Computed values

Q: What does r²SCAN+rVV10 give for In2S5Si [No. 14]?
A: The volume is 23.9 Å³/atom.

Task: estimate the r²SCAN result for Cu3GeO5 [No. 10].
Answer: volume 10.2 Å³/atom